Calculated properties

According to r²SCAN, Ga-site Cr at an a-type TED in GaN (P63mc, no. 186) (Burgers vector 1/3⟨11-20⟩, line along [0001], glide plane (1-100), core structure: 5/7 ring, one defect per 10.4 Å of line) has a distance between Cr and its closest neighboring atom at the core, charge 0 of 1.68 angstrom, a q_Löwdin(Cr) at the dislocation core, defect charge q = 0 of 1.05 e, a local magnetic moment of Cr at the dislocation core, charge state 0 (Hirshfeld partitioning) of 1.37 μB, a distance from the dislocation core center to the most stable site, q = 0 of 1.5 angstrom and a ΔV/V (Voronoi) of its most favorable site in the clean core (q = 0) of 13.2 %. At the r²SCAN level, Cr substituting for Ti at the I2 intrinsic stacking fault on (0001) in Ti (P63/mmc, no. 194) (remark: this method probably overstates the magnetism) shows a nearest-neighbor distance of Cr on the site nearest the fault plane of 2.881 angstrom, a nearest-neighbor distance of Cr far from the fault of 2.846 angstrom and a defect relaxation volume away from the fault, in the bulk-like region of -2.0 Å3.